Calculated properties

monoclinic Ni$_{2}$ZrHf$_{3}$Ge$_{2}$Si$_{2}$ [No. 8] by DFT-PBEsol → calculated band gap E$_{g}$ 0.0 eV